Calculated properties

one In atom replacing one Sc atom 2.6 Å under the Sc-terminated (010) face of ScSi, setting with b > a > c
functional: rev-vdW-DF2
remark: run without spin, though it may be magnetic
height of In above the clean surface's top atoms: -2.86 Å
displacement of In from the lattice site: 0.24 Å
distance from In to the nearest Si: 2.70 Å
Bader charge of In: 0.17 e
largest displacement of a host atom: 0.17 Å